Calculated properties

* shorted capacitor of wurtzite AlN (0001) on Pt(111) and under Ti-ended TiN(111), 8 cation planes thick, fcc Pt and rock-salt TiN strained to fit the film, abrupt single-domain model, at the bottom electrode: LDA on r2SCAN+rVV10 geometries (remark: the same calculation in r2SCAN+rVV10 missed its lab check; an electrode reconstructed; includes any change in the interface's bonding) change in electron barrier height on polarisation reversal (pointing away from the electrode minus towards it) -0.01 eV
* single Mo adatom at a close-packed step of Ag(100): transition-state theory on PBEsol with r2SCAN+rVV10's prefactor (remark: the same calculation in r2SCAN+rVV10 missed its lab check on barriers; the adatom is metastable, as it's lower once it enters or rearranges the surface) hop frequency per pathway for crossing the descending step at 25 °C 0.0019 s⁻¹, hop frequency per pathway for crossing the descending step at 100 °C 2.2 s⁻¹, hop frequency per pathway for crossing the descending step at 250 °C 6600 s⁻¹, hop frequency per pathway for crossing the descending step at 400 °C 560000 s⁻¹
* N_3≡Si configuration, Si substituting for the dangling-bond Ga, near the interface of Si3N4 on the polar Al0.25Ga0.75N faces, 0.6 Å into the Al0.25Ga0.75N from interface 1, the metal face, (0001), of Al0.25Ga0.75N against Si3N4: r2SCAN (remark: one site in one model; the defect moves or rebonds away from this site; not checked against measurements) passivation reaction energy (negative if exothermic) exchanging atoms with Si and α-Ga (Fermi level at mid-gap of Al0.25Ga0.75N) -0.31 eV
* amorphous ternary oxide containing indium and gallium in a mole ratio of 1 to 1, In atom (neighbours O at 2.10, 2.12, 2.18, 2.24, 2.26 and 2.44 Å; nearest metal Ga at 3.06 Å; 4.8 Å from the defect) at an O vacancy with one H 3.2 Å away (charge 0; as H on metal; the missing O was bonded to 1 In and 2 Ga; the metals nearest to the vacant site are In at 1.6 Å, Ga at 2.0 Å, Ga at 2.7 Å, Ga at 3.5 Å and In at 3.7 Å): r2SCAN (remark: not checked against measurements; a learned potential made the glass; this method's Ga and In couplings were 30 to 70% too small in two measured radicals; the isotropic part lacks core polarization; this form is never the stable one in HSE06) isotropic hyperfine constant A_iso of ¹¹⁵In 45.7 MHz, principal hyperfine parameter Aii of ¹¹⁵In (smallest in magnitude) 43.1 MHz, principal value of A(¹¹⁵In) with the second-largest magnitude 43.9 MHz, ¹¹⁵In hyperfine coupling tensor principal component (largest in magnitude) 50.3 MHz
* amorphous In-Ga oxide (In:Ga = 2:1), In atom (neighbours O at 2.06, 2.10, 2.16 and 2.16 Å; nearest metal In at 3.18 Å; 2.01 Å from the defect) at an O vacancy (charge +1; the missing O was bonded to 2 In and 1 Ga; nearest metals In at 2.0 Å, Ga at 2.0 Å, In at 2.0 Å, In at 3.5 Å and In at 3.9 Å): r2SCAN (remark: a learned potential made the glass; the structure isn't a minimum in HSE06; it may ionize in a larger cell; this form is never the stable one in HSE06) s-like net spin within the atom's PAW radius 0.053 electrons, p contribution to the atom's net spin in its projector augmented-wave (PAW) sphere 0.033 electrons, d-projected spin population within the atomic PAW sphere 0.007 electrons
* Cl-doped amorphous In-Zn-O (one Cl_O, In:Zn = 1:5), Fermi level at the conduction band minimum, against ½Cl2 and ½O2: HSE06 (relaxed in HSE06) (remark: a learned potential made the glass; not checked against measurements; some sites trap no further electrons) standard deviation of the formation energy over sites, charge state +1 0.34 eV
* bare WC(0001), ending in W, ordered monolayer of the thiol C12H26S (R-SH → RS* + ½ H2, R = dodecyl), 4.55 molecules per nm², 1 per cell: BEEF-vdW on rev-vdW-DF2 geometries (remark: not checked against measurements) grafting energy per molecule from the vapour onto the ungrafted surface (favourable when negative) -2.75 eV, bare-substrate work function 5.09 eV
* iridium monosilicide (IrSi) (space group Pnma, #62), interstitial Ru (Ru_{i}) diffusion, axes b < a < c: RPBE on r2SCAN geometries (remark: not checked against measurements) Em along [010] 1.84 eV, barrier to long-range 3D migration 2.43 eV, dissolution energy of Ru at the rate-limiting saddle point (reference: bulk ruthenium) 3.89 eV